Within r²SCAN-D4/SMD//B3LYP-D4, the aqueous cleavage of the Si-O bond of Si(OSiH3)(CH3)2-OSiH3 (a cluster model of a low-k organosilicate) by OH⁻ (3 further explicit waters, etchant at 1 mol/L, associative path) (remark: this method missed its lab check; the change with temperature is unreliable) is found to have a decadic logarithm of the Eyring–Polanyi rate per bond in s⁻¹ at 80 °C with etchant at 1 mol dm⁻³ of 2.0.
the reaction SiOC(CH3)(CHC(CH3)(O))* → acac* + Si* on Si-terminated IrSi(011) (axes b < a < c) (acac: acetylacetonate) was studied in r²SCAN+rVV10//rev-vdW-DF2 (remark: not checked against measurements), where its ΔE of reaction with adsorbates at infinite separation equals 0.13 eV.
A surface Ru atom (bonded to 3 H and 9 Ru, and to N of the adsorbate; 0.3 Å above the adsorbate-free surface's top heavy atom) beside intact adsorbed NO on Ru(0001), with a full layer of H in fcc hollows (coverage 0.99 per nm²) was studied in r²SCAN on r²SCAN+rVV10 geometries (remark: a bond of the surface opens), where its Bader effective charge of ruthenium in the ground state equals 0.28 e and its atoms-in-molecules (AIM) charge on Ru with the core vacancy present and its charge counted equals -0.07 e.
C at the N position adjacent to H in an interstitial position in w-aluminum nitride (charge +1, spin 1/2, about Cs symmetry, nucleus: H with 1 C at 1.10 Å, part of the defect, 1.1 Å from the atom with the most spin) was studied in PBEsol on HSE06 geometries, where its ¹H isotropic hyperfine coupling constant equals -22.7 MHz, its ¹H anisotropic hyperfine constant b (A∥ = a + 2b) equals -11.6 MHz and its site spin magnetisation (Voronoi-cell integration) equals 0.046 electrons.
a single Y atom inserted into an amorphous SiCN:H network with 39 at.% H (charge: +1, configurational average over supercells) was studied in r²SCAN+rVV10 on r²SCAN geometries (remark: not checked against measurements; the glass is a bond-switching model; a lower path may be missing), where its effective migration barrier over 10 Å, measured from the lowest site equals 3.70 eV.
Al diffusion by exchange with a vacancy in ditungsten carbide (P-31m, No. 162) (occupying the W lattice site, associated with a missing W atom) was studied in DFT (r2SCAN), where its QTAIM (Bader) net atomic charge of Al at the saddle point equals 2.23 e, its Al magnetic moment at the saddle point equals 0.0 μ_B, its saddle-point relaxation volume equals -5.4 Å³, its nearest aluminum-carbon distance at the transition state equals 2.05 Å and its nearest aluminum-tungsten distance at the transition state equals 2.63 Å.
Within DFT (r2SCAN), N_O in a-InGaZnO4 (cooling rate 270 K/ps) (site: O, original neighbors: Zn 1.89 Å, Zn 1.95 Å, Zn 2.10 Å, In 2.17 Å, Fermi level: CBM, reference states: ½N2 and ½O2) (remark: a learned potential made the glass; not checked against measurements, and a related check on crystals missed; a single hole may be bound too weakly; one site in one model) is found to have an energy required to form the defect in charge state 0 of 4.41 eV.
Within RPBE//rev-vdW-DF2, RhCl3 adsorbed on Al/Rh-terminated RhAl(110) (remark: the same calculation in rev-vdW-DF2 missed its lab check on binding energies; some starts fell apart, so it may be short-lived) is found to have a harmonic free energy of adsorption at 10 Pa and 200 °C of -1.60 eV, a harmonic free energy of adsorption at 10 Pa and 300 °C of -1.32 eV and a harmonic free energy of adsorption at 10 Pa and 400 °C of -1.05 eV.
Within B3LYP-D4/C-PCM, the first intermediate in the aqueous cleavage of the Si-O bond of Si(OSiH3)F2-OSiH3 (a cluster model of SiO2) by water (helped by F⁻) (3 further explicit waters, etchant at 1 mol/L, associative path; at this point: adduct) is found to have a Si–O_LG distance (LG: leaving group) of 1.661 Å.
Within hybrid DFT (HSE06), Al on Si's site next to B on Si's site in alpha-quartz SiO2 (P3221) (charge -1, spin 1/2, about C1 symmetry, nucleus: Si with 4 O at 1.60 to 1.62 Å, 3.61 Å from the atom with the most spin) (remark: HSE06, which gave the structure, may spread the hole too far; the isotropic part lacks core polarization) is found to have a ²⁹Si Fermi contact term of 1.69 MHz and an axial component b of the ²⁹Si hyperfine tensor (A∥ = a + 2b) of -0.65 MHz.
the ionizing collision of an electron with a free MgHCl molecule producing MgH + Cl⁺ + 2e was studied in PBE0-D3(BJ)//ωB97X-D3(BJ) (remark: not checked against measurements), where its thermodynamic threshold (T = 0 K) equals 17.72 eV.
SiH2(NMe2)2 adsorbed on bare Si(100), with buckled dimers (p(2×2)) (coverage 0.85 × 10¹⁴ cm⁻², molecular state) was studied in r²SCAN+rVV10 (remark: partly dissociated, with a bond stretched by over 18%), where its net Bader charge of the adsorbate equals -0.95 e and its shift in the local vacuum level above the surface upon adsorption equals -1.22 eV.
Within r²SCAN+rVV10, Mg-substituted wurtzite BeO (16.7% cation-site substitution) (fully relaxed, single Be40Mg8O48 SQS) is found to have a density ρ of 3.039 g cm⁻³, an effective polar phonon frequency normal to the c axis of 646 cm^-1 and an effective polar phonon frequency along c of 586 cm^-1.
the first transition state in the aqueous cleavage of the Si-H bond of Si(GeH3)(OH)2-H (a cluster model of SiGe) by F⁻ (3 further explicit waters, etchant at 1 mol/L, associative path; at this point: Si-F forms) was studied in ωB97M-V/SMD//B3LYP-D4, where its Si-H WBO (bond to leaving group) equals 0.81, its IAO partial charge of the central Si equals 1.29 e, its IAO charge on the leaving H equals -0.27 e and its bond order (Wiberg) of the nascent Si–F bond equals 0.23.
A C atom (bonded to 3 H and C; one of 3 alike) of intact adsorbed (2,4-dimethylpentadienyl)(ethylcyclopentadienyl)ruthenium on bare W(110) (coverage 0.88 per nm²) was studied in PBEsol ΔSCF on r²SCAN+rVV10 geometries (remark: not checked against measurements; partly dissociated, with a bond stretched by over 18%), where its core-level C 1s binding-energy shift (relative to C bonded to 3 H and C in gaseous Ru(EtCp)(dmpd), 1.50 Å from its heavy neighbour, after adding the adsorbate-free surface's work function) equals -0.35 eV.
A Cl atom (in Cl3Hf; bonded to Hf; one of 2 alike) of the adsorbed product of the step O-H* + HfCl4 → O-HfCl3* + HCl on HfO2 (amorphous, 6.7 surface OH per nm²) (coverage 0.84 × 10¹⁴ cm⁻²) was studied in PBEsol ΔSCF on r²SCAN+rVV10 geometries (remark: not checked against measurements; one small patch, and a learned potential made the glass; the product may have lower forms), where its ΔBE(Cl 2p3/2) vs. Cl bonded to Hf in HfCl4(g) equals -3.00 eV.
Within rev-vdW-DF2, CH3CHCH2* → CH3CCH2* + H* on N/Ti-terminated TiN(100) is found to have a transition-state C–H bond length for the bond being broken of 1.53 Å, a ν‡ (magnitude of the imaginary frequency, fixed slab) of 955 cm^-1, a net Bader charge on the adsorbate in the activated complex of -0.18 e and a ZPVE correction to the forward barrier height of -0.15 eV.
An O atom (bonded to 1 Ga and 1 Zn; to 1 Ga and 2 Zn without the defect; 1.53 Å from the defect) at interstitial H (charge +1; as a hydroxyl; nearest metals Zn at 2.5 Å, Zn at 2.7 Å, In at 2.7 Å, Zn at 2.7 Å and Ga at 2.8 Å) in amorphous In-Ga-Zn oxide (In:Ga:Zn = 1:3:6) was studied in HSE06 on r²SCAN geometries (remark: such values missed their lab check; a learned potential made the glass; includes a lasting rearrangement of the glass; the sign means little, as η is near 1), where its C_Q(¹⁷O) equals 4.31 MHz.
the gas-phase ion-pair formation e⁻ + Si(OMe)(OEt) → Si(OMe)⁺ + OEt⁻ + e⁻ was studied in B2GP-PLYP-D3(BJ)//ωB97X-D3(BJ) (remark: not checked against measurements), where its thermodynamic threshold (T = 0 K) equals 9.29 eV.
Within r²SCAN-D4//ωB97X-D3(BJ), the gas-phase dissociative ionization e⁻ + Zr(OiPr) → Zr + OiPr⁺ (rearranged) + 2 e⁻ (remark: not checked against measurements; an atom's spin-orbit lowering may be too small) is found to have a thermodynamic threshold (T = 0 K) of 10.49 eV.
Within transition-state theory with Eckart tunneling on PBE0-D3(BJ)//ωB97X-D3(BJ), the gas-phase conversion of AlCl3 to Al(SiH3)Cl2 via silylation by SiH4 with release of HCl (remark: not checked against measurements) is found to have a log₁₀ of the second-order rate constant (cm³ molecule⁻¹ s⁻¹) in the infinite-pressure limit at 100 °C of -31.1, a log₁₀ of the second-order rate constant (cm³ molecule⁻¹ s⁻¹) in the infinite-pressure limit at 200 °C of -27.1, a log₁₀ of the second-order rate constant (cm³ molecule⁻¹ s⁻¹) in the infinite-pressure limit at 300 °C of -24.5 and a log₁₀ of the second-order rate constant (cm³ molecule⁻¹ s⁻¹) in the infinite-pressure limit at 400 °C of -22.6.
the first transition state in the aqueous cleavage of the B-O bond of [B(OH)3-OSiH3]⁻ (a cluster model of borosilicate glass) by acid hydrolysis with H3O⁺ (3 further explicit waters, etchant at 1 mol/L, dissociative path; at this point: B-O breaks) was studied in ωB97M-V/SMD//B3LYP-D4, where its B-O WBO (bond to leaving group) equals 0.33, its IAO partial charge of the central B equals 0.92 e and its IAO charge on the leaving O equals -0.82 e.
a 5-layer stack of MoS2 in AbA BaB CbC BaB AbA stacking (sites lettered from the bottom, anions in capitals) was studied in r²SCAN+rVV10 (remark: not checked against measurements), where its ⟨φ⟩_5 − ⟨φ⟩_4 (layer averages of the electrostatic potential at the atoms, numbered from the lowest layer) equals -8.6 mV and its Δne transferred upwards from layer 4 to layer 5 equals 0.05 ×10¹² cm⁻².
One CH4 molecule in porous organosilicate glass (SiCOH) with two methyl groups to three Si (modelled as Si27C18O45H54) (at one cell's bottleneck, centred 2.79 Å from the nearest atom of the undisturbed glass, closest contact H to H 2.40 Å, at the transition state) was studied in r²SCAN+rVV10 (remark: the glass is a bond-switching model; what the saddle joins is unconfirmed; one of the path's saddles is unconfirmed, so the barrier may be too low; a lower path may be missing; the top is approximate, as no saddle converged), where its highest harmonic vibrational wavenumber of the guest in the rigid glass equals 3160 cm^-1, its 2nd highest harmonic frequency of the guest (host atoms fixed) equals 3150 cm^-1, its 3rd highest guest harmonic frequency in the frozen-host approximation equals 3140 cm^-1, its 4th highest harmonic normal-mode frequency of the gas species with the glass network fixed equals 3030 cm^-1, its 5th highest harmonic normal-mode frequency of the gas species with the glass network fixed equals 1550 cm^-1 and its 6th highest harmonic normal-mode frequency of the gas species with the glass network fixed equals 1540 cm^-1.